DFT results

When an In atom (bonded to 5 O at 2.08 to 2.30 Å) in amorphous InGaZnO4 (defect-free, quenched sample 8) is calculated with r²SCAN with semicore states (remark: such values missed their lab check, which had only other elements; a learned potential made the glass; the sign means little, as η is near 1), the ¹¹⁵In nuclear quadrupole coupling constant (C_Q) is -244 MHz.